We ran HSE06 ΔSCF on r2SCAN+rVV10 geometries on an Al atom (in C4H9AlO; bonded to O and C, and to 2 O of the surface) of the adsorbed product of the step O-AlMe(OiPr)* + H → O-AlMe(OCMe2)* + H2 (earlier: AlMe2(OiPr) monomer binds at O-H and loses Me as CH4) on (101) surface of α-cristobalite SiO₂ with a single-silanol density of 4.9 nm⁻² (areal coverage of 0.61 per square nanometer) (remark: its lab check passed, but had no case like this; its calibration, in a metal, may not carry over; the product may have lower forms) and found that its Al 2p3/2 XPS peak position on a binding-energy scale zeroed at the adsorbate-free surface's vacuum level and calibrated with one measured line is 79.51 eV. We ran r2SCAN ΔSCF on r2SCAN+rVV10 geometries on a surface Al atom (bonded to 6 Al, and to Cl of the adsorbate; 0.4 Å above the adsorbate-free surface's top heavy atom) beside intact adsorbed MoO2Cl2 on uncovered (111) face of aluminum (areal coverage of 0.91 per square nanometer) (remark: its lab check passed, but had no case like this; partly dissociated, with a bond stretched by over 18%; at best metastable, as a reacted form is lower) and found that its Al 2p3/2 core-electron binding energy (CEBE) from E_F on a scale anchored to one measured line is 73.13 eV, its aluminum 2p3/2 core-electron binding energy shift (ΔCEBE) from the same level in the substrate is 0.48 eV, its Al 2p3/2 initial-state shift vs. the substrate line is 0.54 eV and its final-state relaxation term in BE(Al 2p3/2) − BE(substrate Al 2p3/2) is -0.06 eV. We ran HSE06 ΔSCF on r2SCAN+rVV10 geometries on chlorinated α-Al2O3(0001), with 5.1 terminal Cl and 5.1 bridging OH per nm² (remark: its lab check passed, but had no case like this; its calibration, in a metal, may not carry over) and found that its E_B(Al 2p3/2) (interior site ~6 Å deep, E_vac = 0, calibrated to one experimental line) is 81.29 eV. We ran HSE06 ΔSCF on r2SCAN+rVV10 geometries on AlN(10-10), with one OH on each top Al and one H on each top N (remark: its lab check passed, but had no case like this; the surface is metastable, as it has a lower form; its calibration, in a metal, may not carry over) and found that its E_B(Al 2p3/2) (interior site ~6 Å deep, E_vac = 0, calibrated to one experimental line) is 78.31 eV. We ran r2SCAN ΔSCF on r2SCAN+rVV10 geometries on a surface Al atom (bonded to 6 Ni and 4 Al, and to S of the adsorbate; level with the adsorbate-free surface's top heavy atom; one of 2 alike) beside reacted COS (split into CO (on Ni) and S (on Al and Ni)) on clean (110)-oriented NiAl surface (areal coverage of 1.08 per square nanometer) (remark: its lab check passed, but had no case like this; its calibration, in a metal, may not carry over; other products may be lower) and found that its Al 2p3/2 core-electron binding energy (CEBE) from E_F on a scale anchored to one measured line is 72.79 eV. When a surface Al atom (bonded to 6 Ru and 4 Al, and to F of the adsorbate; level with the adsorbate-free surface's top heavy atom) beside intact adsorbed BF3 on clean (110)-oriented RuAl surface (areal coverage of 1.00 per square nanometer) is calculated with r2SCAN ΔSCF on r2SCAN+rVV10 geometries (remark: its lab check passed, but had no case like this; its calibration, in a metal, may not carry over), the Al 2p3/2 core-electron binding energy (CEBE) from E_F on a scale anchored to one measured line is 72.31 eV.